Calculated properties

Compound	Space group	System	Functional	Remark	Result
OH/H-terminated Ge(100)-(2×1) (one of each per dimer, all OH on the same side of the dimer row)	-	surface Ge atom (bonded to 3 Ge, and to C of the adsorbate; 1.6 Å below the adsorbate-free surface's top heavy atom) beside reacted InMe3 (split into C2H6In (on O) and CH3 (on Ge)), θ = 0.78 nm⁻²	r2SCAN on r2SCAN+rVV10 geometries	other products may be lower	Q_Bader of Ge (ground state) 0.40 e; q_Bader(Ge) with the core hole (hole charge included) 0.07 e
protolytic elimination of CH₃CHCH₂ from Rh(CH₂CHCH₂)(CO)₂ + PH₃ to form Rh(PH₂)(CO)₂ in the gas phase	-	-	transition-state theory with Eckart tunneling on PW6B95-D3(BJ)//ωB97X-D3(BJ)	the same calculation in ωB97M-V missed its lab check on rates	log10 rate constant (cm3 molecule-1 s-1, 100 °C, high-P limit) -26.8; log10 rate constant (cm3 molecule-1 s-1, 200 °C, high-P limit) -24.1; log10 rate constant (cm3 molecule-1 s-1, 300 °C, high-P limit) -22.2; log10 rate constant (cm3 molecule-1 s-1, 400 °C, high-P limit) -20.9
α-cristobalite SiO2(101) with 4.9 single silanols per nm²	-	band of the bend of CH bonded to two C and Hf (mixed with the C-C stretch of CH bonded to two C and Hf; the highest in wavenumber of 5 such; 2 modes per cell) at the reacting site after the step O-Hf(C5H5)(NMe2)(OH)* + H2O → O-Hf(C5H5)(OH)2* + HNMe2 (earlier: HfCp(NMe2)3 binds at O-H and loses NMe2 as HNMe2, then H2O replaces the grafted group's NMe2 with OH, releasing HNMe2), 1.6 nm² cell	GGA-PBEsol	such values missed their lab check in r2SCAN+rVV10; the product may have lower forms	harmonic band position averaged over modes with intensities as weights 1425 cm⁻¹
amorphous Ga2O3	-	reaction Ga-O + NH3 → Ga-NH2 + H-O of one molecule with one Ga-O bond, at one 1.88 Å bond picked as typical, with the attacked Ga bonded to 4 O, and the leaving O to 3 Ga at angles of 123° and 136° to the bond	PBE0-D3(BJ) on r2SCAN+rVV10 geometries	not checked against measurements; a learned potential made the glass; other bonds change too; the search is unsure in glasses with a metal	ΔE(free molecule + empty glass → pre-reaction complex) 0.50 eV
SiH₂CH₃ on Si-terminated CoSi₂(111) with 1.3 iPr-amd nm⁻² preadsorbed	-	1.49 nm² cell, iPr-amd: N,N'-diisopropylacetamidinate	r2SCAN+rVV10//rev-vdW-DF2	the same calculation in rev-vdW-DF2 missed its lab check on clean surfaces	E_f [CH₄(g)/SiH₄(g)/H₂(g) reference] -0.66 eV
CHF₃ on the GaN(0001) surface with 3/4 ML OH and 1/4 ML H₂O on the top Ga atoms	-	0.95 intact molecules per nm²	rev-vdW-DF2//r2SCAN+rVV10	not checked against measurements; the slab has an unscreened polarization field; the surface is metastable, as it has a lower form	ΔE_ads (negative means binding) -0.24 eV
ordered Hf₀.₅Zr₀.₅O₂	No. 7	Al_Zr-Ga_Hf complex, polar orthorhombic phase, Hf and Zr in alternate (001) planes, charge -1, spin 1/2, about C1 symmetry, nucleus: Zr with 7 O at 2.01 to 2.42 Å, 2.42 Å from the atom with the most spin	DD-PBE0 on HSE06 geometries	this charge is never the stable one; the isotropic part lacks core polarization	axial hyperfine parameter b of ⁹¹Zr (defined by A∥ = a + 2b) 0.25 MHz
monoclinic ZrO2	P21/c	Ga on Zr's site next to Sc on Zr's site, charge -1, spin 1/2, about C1 symmetry, nucleus: Zr with 7 O at 2.05 to 2.29 Å, 4.75 Å from the atom with the most spin	DD-PBE0 on HSE06 geometries	this charge is never the stable one; the isotropic part lacks core polarization	axial hyperfine parameter b of ⁹¹Zr (defined by A∥ = a + 2b) -0.64 MHz
wurtzite aluminum nitride	-	Ge_Al-S_N complex, charge +1, spin 1/2, about Cs symmetry, nucleus: S with 3 Al at 2.23 to 2.27 Å and 1 Ge at 2.34 Å, part of the defect, 2.34 Å from the atom with the most spin	PBEsol on HSE06 geometries	this charge is never the stable one; the isotropic part lacks core polarization	isotropic hyperfine parameter a for ³³S -1.23 MHz; anisotropic ³³S hyperfine parameter b (A∥ = a + 2b) -0.25 MHz
zinc blende gallium arsenide	-	As_Ga-V_Ga complex, charge 0, spin 1/2, about C1 symmetry, nucleus: As with 4 As at 2.48 Å, part of the defect, 4.67 Å from the atom with the most spin	PBEsol on HSE06 geometries	probably depends on the cell's size	⁷⁵As nuclear quadrupole coupling constant -42.9 MHz; N↑ − N↓ in the atom's Voronoi cell 0.000 electrons
rock salt magnesium oxide	-	Sc_Mg-Sc_Mg complex, lowest-energy structure taken separately for each charge	DD-r2SCAN	not checked against measurements	relaxation volume for q = +1, EF at the VBM 10.0 Å^3; relaxation volume for q = +1, EF at the CBM 20.4 Å^3
near-interface H interstitial in Si₃N₄/Si(111)	-	0.6 Å from interface 1 in a-Si₃N₄, bonded to 1 N for q = +1 and to 1 Si for q = -1	HISS	one site in one model; shallow levels aren't counted; its depth differs with its charge	q for all EF within the Si band gap 1 e